Computed values

Cd3Hg2Zn2Te7 (R3m), +2.25% biaxial strain in the (0001) plane, other dimensions held | Stillinger-Weber (force field) | strain-induced change in total energy 10.92 meV atom⁻¹ | ⟨σ∥⟩ (tension positive) 2.317 GPa
Hf4N5Zr (R-3m), (010) biaxial strain, ε = +3% | PET-OMAD-S (machine-learned potential) | cell volume per atom 11.9 Å^3/atom
In4Se3S (P3m1), +1% uniaxial strain along [1-100], other dimensions held | PBE+D3(BJ) | calculated Eg (direct) 0.329 eV
CaCu2O2 (I41/amd), -1% biaxial strain in the (001) plane | PBE (remark: doubtful) | ⟨σ∥⟩ (tension positive) -0.865 GPa
AgHfSeTe (R3m), at p = 8 GPa | PBEsol | cell volume per atom 20.6 Å^3/atom
zinc-blende aluminum phosphide, (001) biaxial strain, ε = -2% | PBEsol | cell volume per atom 20.0 Å^3/atom
FNiO3V (P2_1/m) | PBE+U | magnetization M 0.00 μ_B/atom
ReS8Sn3 (P-6m2) | LDA | calculated band-gap energy 0.00 eV